DFT results

Within transition-state theory on r2SCAN+rVV10 (no better than guessing on published processes), the initial uptake of tricarbonyl(trimethylenemethane)ruthenium with no inhibitor on pair of bare Cu(110) and, as its reference, amorphous SiO$_2$ with 4.1 OH/nm² (precursor at 10 Pa) (remark: this method missed its lab check on sticking probabilities; first steps on ideal surfaces, not a film's selectivity; one patch of a glass that a learned potential made; the limits are for a further step that takes 1 s or no time; the reference surface relaxed to a lower form; the slab has a lower form; this approach missed its lab check on selectivity; uptake on Cu(110) may be too high) is found to have a log10 uptake-rate ratio, Cu(110) over SiO$_2$, at 250 °C (lower bound) of 7.3, a log10 uptake-rate ratio, Cu(110) over SiO$_2$, at 350 °C (lower bound) of 7.0, a maximum log10 ratio of uptake rates, Cu(110) over SiO$_2$, at 250 °C (upper bound) of 8.8 and a maximum log10 ratio of uptake rates, Cu(110) over SiO$_2$, at 350 °C (upper bound) of 10.3.